Calculated properties

Within PBEsol, Bi substituting for Ge in YGeS (I4/mmm) (1 in 10) is found to have a density of states within about 0.4 eV of the Fermi level of 0.350 states/eV per atom.

Within HSE06, neutral Pd on the Ti site in Ti-Pd-In compound TiPdIn (P63/mmc, No. 194) (36 atoms per supercell, pure elements as reference) (remark: doubtful: it includes the strain energy of another functional's geometry) is found to have a defect formation energy of -0.61 eV.